Computed values

YPb [Cmcm]
functional: r²SCAN
volume: 29.0 Å³/atom

intermetallic Ta2V3 [Fmmm, no. 69]
functional: HSE
volume: 15.2 Å³/atom